Simulation summary

AlAs (space group Pa-3) by GGA-PBEsol → GH 42.04 GPa, Young's modulus E in the Hill approximation 105.5 GPa, C11 124.6 GPa, C12 45.28 GPa, C44 43.70 GPa [measured: AlAs (F-43m): shear modulus = 44 GPa, Young's modulus = 116 GPa]
PbSiGe2 (space group P3m1), +3% biaxial strain in the (0001) plane by PET-OMAD-S (machine-learned potential) → E_strain 15.22 meV atom⁻¹, mean in-plane stress (negative in compression) 2.899 GPa
trigonal intermetallic CoAuCu2Sn4 (space group No. 156), at 4.5 GPa by LDA → electronic density of states near the Fermi level (within about 0.2 eV) 0.373 states/eV per atom
cubic SrTiO3 (space group Pm-3m) by MACE-MPA-0+D3(BJ) (machine-learned potential) → heat of formation -3.39 eV per atom [measured: formation enthalpy = -1670.7 kJ/mol (cubic, 298 K)]